- CuCd2AlS4 (space group Cm), (010) surface: r2SCAN ionization potential 5.12 eV
- CaFeO2 (space group P-421m): r2SCAN frequency of the lowest Γ-point optical mode 93 cm-1
- YTh3 (space group Pm-3m): r2SCAN bulk modulus B0 50 GPa
- CoSeCl (space group C2/m): r²SCAN+rVV10 volumetric mass density 5.09 g/cm³, formation energy with respect to competing phases 72 meV atom⁻¹, cohesive energy (E_coh) 3.65 eV atom⁻¹